Computed values

K2AgNbS4 (space group Fddd), (001) surface by DFT-r2SCAN → E$_{vac}$ − E$_{VBM}$ 5.10 eV
Sn$_{2}$O$_{3}$ (ditin trioxide) (space group P2$_{1}$/c), (100) face by DFT-r2SCAN → E$_{vac}$ − E$_{VBM}$ 5.61 eV